Calculated properties

r2SCAN+rVV10 predicts that the reaction N-H* + Ru(tmm)(CO)3 → N-Ru(CO)3(tmm·H)* (Ru(tmm)(CO)3 = tricarbonyl(trimethylenemethane)ruthenium) at a full inhibitor layer of benzenethiol (bound by PhSH + NH2* → C6H5S* + NH3; 3.4 per nm²), less one molecule per cell, on amorphous Si3N4 with surface densities of 4.3 NH2 and 4.3 NH per nm² (supercell area of 1.16 nm²) (remark: one patch of a glass that a learned potential made; the slab has a lower form) has a q_Bader of the reacting N atom at the transition state of -1.57 e, a q_Bader of the reacting H atom at the transition state of 0.37 e, a q_Bader of the reacting Ru atom at the transition state of 1.02 e and a q_Bader of the reacting C atom at the transition state of -0.16 e.